Calculated properties

the (001) fcc La surface (15.4 Å slab) was studied in LDA (remark: doubtful), where its average DOS within approximately ±0.2 eV of the Fermi level equals 1.664 states/eV per atom.
the (001) ZrVP surface [Pnma, orthorhombic] (15.6 Å slab) was studied in GGA-PBEsol, where its average DOS within approximately ±0.2 eV of the Fermi level equals 0.670 states/eV per atom.